Computed values

1. AuGa3Ti4 (space group No. 123), Sn_{Ga} center (site 2 of 2), 1 in every 12 substituted: BEEF-vdW density of states within about 0.4 eV of the Fermi level 0.810 states/eV per atom
2. Al4Cu3La2Pt (space group No. 115), Tl_{Al} center (site 2 of 3), 1 in every 16 substituted: rev-vdW-DF2 density of states within about 0.4 eV of the Fermi level 0.641 states/eV per atom
3. Cu10Sn3 (space group No. 176), Bi_{Sn} center, 1 in every 6 substituted: DFT-r2SCAN lattice constant a 7.309 Å, lattice constant c 7.913 Å, mean distance from the doped site to its 13 nearest neighbours 2.857 Å, change in volume per atom 1.915 %
4. Al3Ni2V (space group No. 123), N_{i} (q = 0) center, 24-atom host supercell: DFT (LDA) density of states within about 0.4 eV of the Fermi level 0.506 states/eV per atom